Computed values

TaTiMn4B2 (Amm2) (+0.8% uniaxial strain along [100]) was studied in r²SCAN (remark: doubtful), where its total magnetic moment per atom equals 1.10 Bohr magnetons per atom.

RaMnSeO6 (P312, No. 149) (at 6 GPa) was studied in HSE12s, where its total magnetic moment per atom equals 0.33 Bohr magnetons per atom.

Within optPBE-vdW, Mn2Ge (P63/mmc, No. 194) (+0.75% equibiaxial strain in (0001)) is found to have a total magnetic moment per atom of 1.35 Bohr magnetons per atom.

K2NiF4-type Sr2CrO4 was studied in PBEsol, where its total magnetic moment per atom equals 0.28 Bohr magnetons per atom.

Mg2MnCl6 (C2/m, No. 12) ((110)-layered antiferromagnetic order) was studied in rev-vdW-DF2, where its total magnetic moment per atom equals 0.00 Bohr magnetons per atom.

Nb5Mn4Co (P4/mmm, No. 123) was studied in LDA, where its total magnetic moment per atom equals 0.12 Bohr magnetons per atom.

VMo2Se2Te4 (P3m1, No. 156) (constrained to the HfMo2Se2Te4 lattice) was studied in HSE06, where its total magnetic moment per atom equals 0.12 Bohr magnetons per atom.

Fe2Co2Al (R-3m, No. 166) was studied in HSE03, where its total magnetic moment per atom equals 1.77 Bohr magnetons per atom.

Measurements on Ni (Fm-3m) find a saturation moment per atom of 0.606 μB (extrapolated to 0 K). Within LAK, hexagonal close-packed Ni is found to have a total magnetic moment per atom of 0.74 Bohr magnetons per atom.

Within HSE06, EuAgTeF (P4/nmm, No. 129) (+3% [110] uniaxial strain) is found to have a total magnetic moment per atom of 1.75 Bohr magnetons per atom.

EuPd5 (F-43m, No. 216) was studied in HSE06, where its total magnetic moment per atom equals 1.04 Bohr magnetons per atom.

YCr2AlO6 (R3, No. 146) was studied in WC, where its total magnetic moment per atom equals 0.60 Bohr magnetons per atom.

Within SOGGA, langasite-type Ba3Fe3Si2TaO14 (120° magnetically ordered state) is found to have a total magnetic moment per atom of 0.00 Bohr magnetons per atom.

Ag2CuF4 (Cmce) was studied in SCAN, where its total magnetic moment per atom equals 0.14 Bohr magnetons per atom.

Within BEEF-vdW, ReCl4 (Cmmm, No. 65) is found to have a total magnetic moment per atom of 0.00 Bohr magnetons per atom.

ScMn2Ga5 (I4/mmm, No. 139) (ferromagnetically ordered) was studied in r²SCAN, where its total magnetic moment per atom equals 0.70 Bohr magnetons per atom.

Within r²SCAN, HfMoW2O10 (Cm, No. 8) is found to have a total magnetic moment per atom of 0.10 Bohr magnetons per atom.

Within r²SCAN, Pt2PdFe9 (P4/mmm, No. 123) (-1.5% strain along the [001] axis, no transverse cell relaxation) is found to have a total magnetic moment per atom of 2.25 Bohr magnetons per atom.

Y2PdMn3Sn4 (P-4m2, No. 115) (constrained to the Y2PdMn3Ga4 lattice) was studied in r²SCAN, where its total magnetic moment per atom equals 1.08 Bohr magnetons per atom.

In2Ga2ZnCuO8 (Pm, No. 6) (+2% [010] uniaxial strain) was studied in MS0, where its total magnetic moment per atom equals 0.07 Bohr magnetons per atom.

Rh4NiCu (P3m1) was studied in PBEsol+SOC, where its total magnetic moment per atom equals 0.25 Bohr magnetons per atom.

Within HSE06+D3, C16H28CuN2O2 (C2/c, No. 15) (-2.25% equibiaxial strain in (100)) is found to have a total magnetic moment per atom of 0.02 Bohr magnetons per atom.

Within HSE06, MoPt3 (Pm-3m, No. 221) (+0.75% equibiaxial strain in (001)) is found to have a total magnetic moment per atom of 0.56 Bohr magnetons per atom.

Within TM, CeOF (P63/mmc, No. 194) is found to have a total magnetic moment per atom of 0.33 Bohr magnetons per atom.

Within rev-vdW-DF2, HfTiVSe6 (Cm, No. 8) (+3% strain along the [010] axis, no transverse cell relaxation) is found to have a total magnetic moment per atom of 0.13 Bohr magnetons per atom.

V3RuNi3Si5 (R3m, No. 160) was studied in PBEsol, where its total magnetic moment per atom equals 0.03 Bohr magnetons per atom.

UPtSn (P-62m) (+1.5% uniaxial strain along [1-100]) was studied in LDA, where its total magnetic moment per atom equals 0.88 Bohr magnetons per atom.

Within r²SCAN, MoRu3Co2 (P-6m2, No. 187) is found to have a total magnetic moment per atom of 0.65 Bohr magnetons per atom.

NdBiSbO4Br (I4/mmm, No. 139) (constrained to the NdBiSbO4I lattice) was studied in PBEsol, where its total magnetic moment per atom equals 0.37 Bohr magnetons per atom.

Within LDA, TaNi7 (Fm-3m, No. 225) (+3% [110] uniaxial strain) is found to have a total magnetic moment per atom of 0.00 Bohr magnetons per atom.

InMn2Rh3 (P4/mmm, No. 123) (-1.6% [001] uniaxial strain) was studied in LDA (VWN), where its total magnetic moment per atom equals 1.36 Bohr magnetons per atom.

Within HSE06, FeBiO4 (I41/a, No. 88) (at 6 GPa) (remark: doubtful: the run may have ended in a false, metastable or unconverged electronic or spin state) is found to have a total magnetic moment per atom of 0.52 Bohr magnetons per atom.